{"formula": "a free-standing (001) film of 6 cation layers cut from monoclinic (P21/c) Hf0.5Zr0.5O2", "case": "Hf and Zr in alternate planes, with 1 × (O added as a peroxide) on each face per 27 Å² cell", "xc": "r2SCAN+rVV10", "remark": "not checked against measurements", "tensile surface stress along the 5.11 Å in-plane lattice vector (compression negative) [N/m]": 2.12, "surface stress perpendicular to the 5.11 Å cell edge (tensile positive) [N/m]": 3.94, "magnitude of the shear component of the surface stress along the 5.11 Å axis [N/m]": 3.12}